Simulation summary

* Nb3Mo3AgAl (space group R3), neutral Ag vacancy, 32-atom cell, from the pure elements: LDA (remark: doubtful: it includes the strain energy of another functional's geometry) formation enthalpy 2.52 eV
* Ta3GaC2 (space group No. 194), neutral vacancy on the carbon sublattice, 48-atom supercell, elemental reference states: r2SCAN formation enthalpy 1.97 eV
* PbAl2TiO6 (space group No. 15), neutral vacancy on the titanium sublattice, 40-atom supercell, elemental reference states: r2SCAN formation enthalpy 12.39 eV
* HfFe5 (space group F-43m), neutral Hf-on-Fe antisite (16-fold site), 24-atom cell, Fe-rich: N12 (remark: doubtful: it includes the strain energy of another functional's geometry) formation enthalpy -0.79 eV
* ZrPd2Sb (space group No. 194), neutral vacancy on the zirconium sublattice, 32-atom supercell, elemental reference states: PET-OMat-S (machine-learned potential) formation enthalpy 2.59 eV
* Ag3In7Sn2 (space group No. 156), neutral hydrogen at an interstitial site, 36-atom supercell, elemental reference states: r2SCAN (remark: doubtful: it includes the strain energy of another functional's geometry) formation enthalpy 0.83 eV
* Rh2AgZn3 (space group No. 123), neutral vacancy on the rhodium sublattice, 24-atom supercell, elemental reference states: HSE06 (remark: doubtful: it includes the strain energy of another functional's geometry) formation enthalpy 1.33 eV
* Ti2Ni (space group I4/mcm), neutral Ni-on-Ti antisite, 24-atom cell, Ni-rich: r2SCAN formation enthalpy -0.65 eV
* YSc4AlN6 (space group No. 12), neutral vacancy on the scandium sublattice (site 2 of 2), 36-atom supercell, elemental reference states: PBEsol (remark: doubtful) formation enthalpy 9.29 eV
* Ta2MoN3 (space group P-62m), neutral Ta-on-Mo antisite, 36-atom cell, from the pure elements: PBEsol (remark: doubtful: the cell isn't fully relaxed) formation enthalpy -1.83 eV
* Mg2AgGa8 (space group No. 123), neutral gallium-on-magnesium antisite, 33-atom supercell, elemental reference states: r2SCAN formation enthalpy 0.78 eV
* Ta2NbCN2 (space group No. 8), neutral vacancy on the carbon sublattice (next to 6 Ta), 36-atom supercell, elemental reference states: PET-OMAD-S (machine-learned potential) formation enthalpy 2.13 eV